DFT results

We ran PBEsol+SOC on platinum incorporated on the rhodium sublattice in Zn2RhY3 [P4/mmm, no. 123] (1 out of 4) and found that its density of states within about 0.4 eV of the Fermi level is 0.708 states/eV per atom.
When Cu5Au2Pd4 [C2/m, no. 12] is calculated with DFT (LDA), the density of states within about 0.4 eV of the Fermi level is 0.431 states/eV per atom.